Computed values

Compound & System & Method & Remark & Result \\
\hline
clean (0001) facet of Ru & reaction RuO4 → RuO3* + O* at a full inhibitor layer of iodoethane (bound by EtI → C2H4* + I* + ½ H2; 2.5 per nm²), less one molecule per cell,, 1.57 nm² supercell & r2SCAN+rVV10 & not checked against measurements & transition-state energy (relative to the separated reactants) -5.49 eV; shift of the transition-state energy by the inhibitor (inhibited less uninhibited surface, each at its best site) -0.23 eV; reaction energy (from the separated reactants to the adsorbed products) -5.53 eV \\
amorphous SiO$_2$ with 4.1×10¹⁴ OH/cm² & reaction O-H* + HfCp2Cl2 → O-Hf(C5H5)Cl2* + CpH (HfCp2Cl2 = dichlorobis(cyclopentadienyl)hafnium) at a full inhibitor layer of (dimethylamino)trimethylsilane (bound by SiMe3(NMe2) + H* → SiC3H9* + C2H7N; 2.8 per nm²), less one molecule per cell,, 1.45 nm² supercell & optB88-vdW//r2SCAN+rVV10 & not checked against measurements; one patch of a glass that a learned potential made; the slab has a lower form & transition-state energy (relative to the separated reactants) 0.95 eV; activation barrier (from the adsorbed state) 2.06 eV; shift of the transition-state energy by the inhibitor (inhibited less uninhibited surface, each at its best site) 1.04 eV; reaction energy (from the separated reactants to the adsorbed products) -0.21 eV; reaction energy (from the separated reactants to the separated products) -0.16 eV \\
amorphous HfO$_2$ with 6.7×10¹⁴ OH/cm² & reaction [C4H10O3P]H* + HfCl4 → [C4H10O3P]HfCl3* + HCl at a full inhibitor layer of butylphosphonic acid (bound by BuPO3H2 + OH* → PC4H10O3* + H2O; 3.3 per nm²), 1.19 nm² supercell & r2SCAN+rVV10 & not checked against measurements; an unconfirmed saddle; one patch of a glass that a learned potential made & transition-state energy (relative to the separated reactants) -0.78 eV; activation barrier (from the adsorbed state) 0.52 eV \\
amorphous Al$_2$O$_3$ with 7.2×10¹⁴ OH/cm² & reaction Mo(cht)(CO)3 → Mo(cht)(CO)2* + CO (Mo(cht)(CO)3 = tricarbonyl(cycloheptatriene)molybdenum) at a full inhibitor layer of bis(dimethylamino)dimethylsilane (bound by SiMe2(NMe2)2 + H* → SiC4H12N* + C2H7N; 1.8 per nm²), 1.11 nm² supercell & ωB97M-V//r2SCAN+rVV10 & not checked against measurements; from a constrained structure, not a true saddle; one patch of a glass that a learned potential made; the constraint may raise the top; the slab has a lower form & transition-state energy (relative to the separated reactants) 1.35 eV; activation barrier (from the adsorbed state) 2.09 eV; shift of the transition-state energy by the inhibitor (inhibited less uninhibited surface, each at its best site) 1.17 eV \\
hydroxylated m-ZrO$_2$(-111), bridging OH coverage 4.5 nm⁻² & reaction Ru(tmm)(CO)3 → Ru(tmm)(CO)2* + CO (Ru(tmm)(CO)3 = tricarbonyl(trimethylenemethane)ruthenium) at a full inhibitor layer of (dimethylamino)trimethylsilane (bound by SiMe3(NMe2) + H* → SiC3H9* + C2H7N; 3.0 per nm²), less one molecule per cell,, 1.33 nm² supercell & rev-vdW-DF2//r2SCAN+rVV10 & not checked against measurements; an unconfirmed saddle & transition-state energy (relative to the separated reactants) 1.30 eV; activation barrier (from the adsorbed state) 1.97 eV; shift of the transition-state energy by the inhibitor (inhibited less uninhibited surface, each at its best site) 0.37 eV \\
clean (110) facet of W & reaction MoO2Cl2 → MoOCl2* + O* at a full inhibitor layer of acetic acid (bound by AcOH → C2H3O2* + ½ H2; 7.4 per nm²), 1.48 nm² supercell & r2SCAN+rVV10 & not checked against measurements; from a constrained structure, not a true saddle; the inhibitors move aside, over an unknown barrier; the top may be a constrained point on the way into the layer & transition-state energy (relative to the separated reactants) 1.42 eV; shift of the transition-state energy by the inhibitor (inhibited less uninhibited surface, each at its best site) 6.45 eV \\
hydrogenated amorphous silicon carbonitride (SiCN:H) with 21% H (modelled as Si46N32C26H28) & reaction Si-N + H2O → Si-OH + H-N of one molecule with one Si-N bond, at one 1.81 Å bond picked as typical, with the attacked Si bonded to 3 N and 1 C, and the leaving N to 3 Si at angles of 113° and 121° to the bond & r2SCAN+rVV10 & barely checked against measurements; the glass is a bond-switching model; other bonds change too; this glass's gap and easiest reactions may be those of defects; probably about 0.2 eV too low, to judge by coupled cluster on molecules; the highest of 2 saddles & transition-state energy (relative to the free gas and the empty glass) 1.54 eV; activation barrier (from the molecule's lowest state beside the bond) 1.92 eV \\
β-Si3N4(0001) with 6.0 OH and 6.0 NH per nm², carrying the product of O-H* + MoO2Br2 → O-MoO2Br* + HBr & reaction MoO2Br* + H2 → MoHOBr(OH)*, 1.50 nm² supercell & ωB97M-V//r2SCAN+rVV10 with a CCSD(T) cluster correction & not checked against measurements; the reference surface relaxed to a lower form; the slab has a lower form & transition-state energy (relative to the separated reactants) 1.70 eV; reaction energy (from the separated reactants to the adsorbed products) 0.36 eV \\
a-SiOCN (11 at.% H, Si$_{40}$O$_{40}$N$_{18}$C$_{10}$H$_{14}$ supercell) & reaction Si-C + H2O → Si-OH + H-C of one molecule with one Si-C bond, local environment of one typical 1.86 Å bond: 2 O, 1 N and 1 C around the attacked Si, 2 H and 2 Si around the departing C, with angles of 109°, 110° and 112° to the bond at the latter & r2SCAN on r2SCAN+rVV10 geometries & barely checked against measurements; the glass is a bond-switching model; probably about 0.2 eV too low, to judge by coupled cluster on molecules & transition-state energy (relative to the free gas and the empty glass) 1.81 eV; activation barrier (from the molecule's lowest state beside the bond) 2.41 eV \\
TiN(111) with a full monolayer of O at the next-layer N lattice sites and 1/3 ML H bonded to O & reaction O-H* + MoO2Br2 → O-MoOBr2(OH)*, 0.93 nm² supercell & RPBE//r2SCAN+rVV10 & r2SCAN+rVV10 missed its lab check on barriers & transition-state energy (relative to the separated reactants) 0.06 eV \\